- InGaZnO4 in the amorphous phase, O atom (bonded to 1 In and 2 Zn; 3.68 Å from the defect) at interstitial H (charge -1; as a hydroxyl; nearest metals Zn at 2.2 Å, Ga at 2.2 Å, Ga at 2.6 Å, Zn at 2.8 Å and In at 3.1 Å): r²SCAN (remark: not checked against measurements; a learned potential made the glass; metals trap two of the electrons, and in HSE06 such forms are almost never as stable as charge +1; includes a lasting rearrangement of the glass; without the cell's charged background, about 0.2 eV higher per unit of positive charge; with the core hole its sign may differ) O 1s XPS binding energy shift (initial-state approximation) referenced to the mean of all O sites in the defect-free film -0.40 eV, initial-state O 1s core-level shift (CLS) from the same atom's binding energy in the pristine structure -0.09 eV
- substitutional tin (Sn_Ga) with additional hydrogen near the a-HfO2/a-InGa3Zn2O8 heterointerface, 6.3 Å into the amorphous InGa3Zn2O8 from interface 1: HSE06 (remark: one site in one model; not checked against measurements) passivation energy with respect to molecular H2 for EF at midgap of amorphous InGa3Zn2O8 (exothermic < 0) -1.82 eV
- AlN, Mg_{i} center: r²SCAN closest magnesium–nitrogen distance, charge state +2 2.01 Å, closest magnesium–nitrogen distance, charge state 0 1.99 Å
- gas-phase dissociative ionization e⁻ + TiCl3(OiPr) → TiCl2(OiPr) + Cl⁺ + 2 e⁻: ωB97M-V//ωB97X-D3(BJ) (remark: not checked against measurements) 0 K thermochemical limit for the reaction 16.80 eV
- cubic NiSi2 (Fm-3m, #225), randomly distributed B_Si substitutional defects, 2.9 per 100 lattice sites, or 4% of the Si sites: GGA-PBEsol density of states at the Fermi level 0.25 states/(eV atom)
- orthorhombic BaAl2Si2 (Pnma, #62), r2SCAN structure, axes b < a < c: GGA-PBEsol ballistic conductance per unit area across the (111) plane 0.0898 ×10¹⁵ S/m²
- rutile NbO2 (P42/mnm, #136), r2SCAN structure: r2SCAN+SOC + Boltzmann transport with a constant relaxation time (remark: the same calculation in r2SCAN missed its lab check on Hall coefficients for a constant mean free path; the lattice has imaginary phonons at 295 K in one or more functionals; so anisotropic that a polycrystal's value can lie far from the mean) ordinary RH at 295 K (H ∥ a, low-field limit, negative if electron-like) -1.61 ×10⁻¹⁰ m³/C, normal Hall coefficient at 295 K in a weak magnetic field parallel to c (negative for n-type conduction) -2.16 ×10⁻¹⁰ m³/C, 295 K ordinary Hall coeff. (low field, avg. over directions, − for electrons, + for holes) -1.79 ×10⁻¹⁰ m³/C
- the third transition state in the aqueous oxidation of the Si-Si bond of Si(OH)3-SiH3 (a cluster model of silicon) by H2O2, 3 further explicit waters, etchant at 1 mol/L, multistep oxidation; at this point: Si-O forms, Si-Si breaks, O-O breaks and 2 H transfers: ωB97M-V/SMD//B3LYP-D4 Wiberg bond order (WBO) of the silicon–silicon bond to the leaving group 0.66, IAO charge on the central Si atom 1.61 e, intrinsic atomic orbital (IAO) charge of the departing silicon 0.33 e
- reactant complex of the gas-phase ligand exchange MoH2Cp2 + Al(CH3)3 → MoH(CH3)Cp2 + AlH(CH3)2, singlet: ωB97M-V//ωB97X-D3(BJ) (remark: not checked against measurements) enthalpy relative to the separated reactants at 298 K -71.5 kJ mol⁻¹
- H interstitial in amorphous In-Ga-Zn-O (In:Ga:Zn = 1:1:2), charge -1, as a hydroxyl whose O is bonded to Ga at 1.85 Å, In at 2.36 Å, In at 2.44 Å, with the next O 1.85 Å from H: r²SCAN (remark: a learned potential made the glass; this method's wavenumbers just missed their lab check) harmonic O–H bond-stretching wavenumber 3390 1/cm, O–H distance 0.984 Å, H Bader charge 0.62 e
- gas-phase reaction cyclo[CH(CH(CH3)2)CH2CH2CH(CH3)CH2CH2] → cyclo[C(CH3)CH2CH2CH(CH(CH3)2)CH2CH] + H2: rev-vdW-DF2//PBE0-D3(BJ) (remark: not checked against measurements) reaction enthalpy ΔrH at T = 298 K 92.4 kJ mol⁻¹
- supported Al_5 cluster on bare β-phase Mo2N(001), unreacted with the surface: r2SCAN+rVV10 (remark: this method missed its lab check; the slab's magnetism may be an artefact) energy of the heaped or upright form less the flat-lying form 1.00 eV
- 3C-SiC (F-43m), O on C's site next to a vacancy of Si, 3C polytype, charge 0, spin 1, about C3v symmetry, nucleus: Si with 4 C at 1.83 to 1.91 Å, 1.83 Å from the atom with the most spin, mean of 3 alike: r2SCAN on HSE06 geometries spin-up minus spin-down electron count in the atom's Voronoi cell 0.001 electrons
- hydroxyl-covered monoclinic HfO2(-111) with OH densities of 2.3 nm⁻² (terminal) and 2.3 nm⁻² (bridging), surface Hf atom (bonded to 7 O; 1.8 Å below the adsorbate-free surface's top heavy atom) beside intact adsorbed HfCl4, coverage 0.76 per nm²: PBEsol ΔSCF on r2SCAN+rVV10 geometries (remark: its lab check passed, but had no case like this; partly dissociated, with a bond stretched by over 18%; its calibration, in a metal, may not carry over; at best metastable, as a reacted form is lower; a bond of the surface opens; less sure for a transition metal in a compound) Hf 4f7/2 XPS peak position on a binding-energy scale zeroed at the adsorbate-free surface's vacuum level and calibrated with one measured line 20.95 eV
- antipolar ZrO2 (orthorhombic, Pbca, No. 61) with cation-site occupancies of 3.12% Gd and 3.12% Sc and a compensating O-site vacancy fraction of 1.56%, stress-free, one quasi-random Zr30GdScO63 cell: r2SCAN+rVV10 V per cation 33.85 Å^3
- Si3H8* → SiH3SiHSiH3* + H* on Si-terminated tetragonal MoSi2(112) with 16.9 preadsorbed Si atoms/nm², 1.24 nm² cell: r2SCAN+rVV10//rev-vdW-DF2 (remark: the same calculation in rev-vdW-DF2 missed its lab check on clean surfaces' barriers; the layer has a lower arrangement that the search missed; the surface itself rearranges; counts from the reactant's rearranged layer; it binds differently on the clean surface) ETS(covered) − ETS(clean), both relative to the gas phase 0.00 eV
- the reaction CHC* → CH* + C* on W(110): RPBE//rev-vdW-DF2 (remark: not checked against measurements) ΔE_rxn (species adsorbed separately) -0.01 eV
- isolated slab with 6 metal-atom layers built from bulk P42/nmc ZrO2 in the (101) orientation, indexed on a 3.6 × 3.6 × 5.2 Å cell, bare, doped with 2 Y for Zr and 1 O vacancy per 45 Å² cell, dopants in the second cation layer: one-shot HSE06 on r2SCAN+rVV10 orbitals and geometries (remark: not checked against measurements) dopant solution energy (bixbyite Y2O3 consumed, monoclinic ZrO2 formed) -0.616 eV per Y
- GaN, V_{Ga} center, charge -1, spin 1, about Cs symmetry, nucleus: Ga with 4 N at 1.86 to 1.99 Å, 3.32 Å from the atom with the most spin, mean of 2 alike: HSE06 (remark: the isotropic part lacks core polarization) ⁶⁹Ga A-tensor eigenvalue of least magnitude -5.11 MHz, gallium-69 hyperfine parameter along the principal axis of second-strongest coupling -5.12 MHz, ⁶⁹Ga principal hyperfine coupling constant (largest in magnitude) -5.64 MHz
- cubic BN (F-43m, #216), Li_{i} center, charge +1, no free-carrier scattering, 1e20 defects/cm³: HSE06 (partly with r2SCAN force constants) + T-matrix and Boltzmann transport (remark: the same calculation in r2SCAN missed its lab check on dopants that give free carriers; the defect's scattering is probably a little low) κ_lat at room temperature with defect-induced IFC changes alone (defect mass set to zero) 722 W/m-K
- water attack on B(OH)2–OSi(OH)3 with B–O bond rupture in the aqueous phase (molecular model of borosilicate glass), 3 further explicit waters, in pure water, an alternative to the lowest path found, associative path: PBE0-D3(BJ)/SMD//B3LYP-D4 (remark: this method missed its lab check) activation free energy at 25 °C (largest rise from the reactants or any earlier minimum) 51.6 kJ mol⁻¹
- Te-doped polar orthorhombic ZrO2 (Pca2₁) with Te on 12.5% of cation sites, stress-free, one quasi-random Zr28Te4O64 cell, uniform polarization reversal with oxygen crossing the cation planes, through Pbcm: r2SCAN+rVV10 (remark: not checked against measurements) barrier height for polarization switching 155.6 meV per formula unit, total energy change on polarization reversal with the dopant configuration frozen -1.2 meV per formula unit, ½ΔP on switching, c-axis component 74.1 μC/cm2
- amorphous Al2O3 surface bearing 7.2 OH groups per nm², full inhibitor layer of butanal (bound by butanal → C4H8O*), 1.11 nm² cell, 4.5 molecules per nm²: r2SCAN+rVV10 (remark: this method missed its lab check on layers' densities and losses; one patch of a glass that a learned potential made; the slab has a lower form; this layer may not form) total reaction energy of the layer divided by its number of molecules -0.83 eV, adsorption reaction energy of the weakest-bound molecule in the layer (negative = exothermic) -1.09 eV
- gaseous Si2H4, name: disilene: binary-encounter-Bethe (BEB) theory on Hartree-Fock orbitals with an ωB97M-V threshold (remark: not checked against measurements) 8 eV total electron ionisation (EI) cross-section 0.0150 Å², 10 eV total electron ionisation (EI) cross-section 0.864 Å², 12 eV total electron ionisation (EI) cross-section 1.60 Å², 15 eV total electron ionisation (EI) cross-section 2.93 Å², 20 eV total electron ionisation (EI) cross-section 5.09 Å², 30 eV total electron ionisation (EI) cross-section 7.74 Å²